Pd₅Sb₂Te₂ (C2/m) by DFT (r2SCAN) => reflectance at a wavelength of 450 nm 57 %, reflectance at a wavelength of 550 nm 61 %, reflectance at a wavelength of 633 nm 65 %, reflectance at a wavelength of 650 nm 66 %
YTaN₂ (P6₃/mmc) by DFT (r2SCAN) => stiffness matrix element C11 479 GPa, stiffness matrix element C12 145 GPa, stiffness matrix element C13 141 GPa, stiffness matrix element C33 533 GPa, stiffness matrix element C44 177 GPa
BiFeO₄ (I4₁/a) by hybrid DFT (HSE06) => largest magnitude of the magnetisation integrated over one Fe-centred atomic sphere 3.88 Bohr magnetons
YRhH6 (R-3m) by r2SCAN+SOC => valence-band spin splitting 0.00 meV, α (VB spin splitting) 0.00 eV Å, spin-orbit-induced spin splitting in the conduction band 0.00 meV, spin-splitting parameter α of the conduction band 0.00 eV Å
BaAu₂Sn₂ (P4/nmm) by DFT (r2SCAN) => imaginary part of the dielectric constant due to interband transitions at 3 eV 11, imaginary part of the dielectric constant due to interband transitions at 5 eV 6.5
Ba₈FeNb₆O₂₄ (C2/m) by hybrid DFT (HSE06) => largest magnitude of the magnetisation integrated over one Fe-centred atomic sphere 3.52 Bohr magnetons
Ba₃Hg₂P₄ (C2/m) by r2SCAN+rVV10 => P–P nearest-neighbor distance 2.22 Å, distance between the nearest mercury and phosphorus atoms 2.64 Å, distance between the nearest barium and phosphorus atoms 3.22 Å
Pr₅Bi₃ (P6₃/mcm) by r2SCAN+rVV10 => DOS at E_F with SOC 0.83 per eV per atom
SrPtIn4 (Cmcm) by DFT (r2SCAN) => CIELAB lightness L* 85, CIELAB a* (+ red, − green) 1, CIE 1976 b* coordinate 4, chroma in the CIE L*a*b* colour space 4
Ba₂IrPdN (P4/mmm) by r2SCAN+rVV10 => position of the reflectivity dip 720 nm, reflectivity at the dip 44 %
Ba₈Sr₂In (P-1) by DFT (r2SCAN) => atomic volume 58.3 Å³ per atom
SrPd4Al8 (I4/mmm) by DFT (r2SCAN) => average partial charge on strontium by Bader partitioning 1.27 e, average partial charge on palladium by Bader partitioning -2.18 e, average partial charge on aluminum by Bader partitioning 0.93 e
ordered Ba₀.₅Ca₀.₅Au (P6₃/mmc) by DFT (r2SCAN) => N(E_F) 0.40 per eV per atom
MgNbRu₂ (P4/mmm) by DFT (r2SCAN) => imaginary part of the dielectric constant due to interband transitions at 0.5 eV 30, imaginary part of the dielectric constant due to interband transitions at 0.75 eV 20, imaginary part of the dielectric constant due to interband transitions at 1 eV 14, imaginary part of the dielectric constant due to interband transitions at 1.25 eV 13, imaginary part of the dielectric constant due to interband transitions at 1.5 eV 15, imaginary part of the dielectric constant due to interband transitions at 2 eV 28
CaAg₂(CO₃)₂ (R-3) by DFT (r2SCAN) => E(VB) − E(VB−1) 0.02 eV
LuPt2Cu3 (R3m) by DFT (r2SCAN) => average partial charge on lutetium by Bader partitioning 1.77 e, average partial charge on platinum by Bader partitioning -0.92 e, average partial charge on copper by Bader partitioning 0.02 e